First-principles data

| crystal | case | method | remark | IR intensity per cell from the dynamic dipole normal to the surface [km/mol] |
|---|---|---|---|---|
| alpha-cristobalite SiO2 (101) surface carrying 4.9 × 10¹⁴ single silanols/cm² | band of the bend of OH bonded to Hf and Si (the lower in wavenumber of 2 such; one mode per cell) at the reacting site before the step Hf-O-H* + TiCl4 → Hf-O-TiCl3* + HCl (earlier: HfCl4 binds at O-H and loses Cl as HCl, then H2O replaces the grafted group's Cl with OH, releasing HCl (three times)), 1.6 nm² surface cell | r2SCAN+rVV10 | not checked against measurements; less sure, as it couples to atoms that were held | 16 |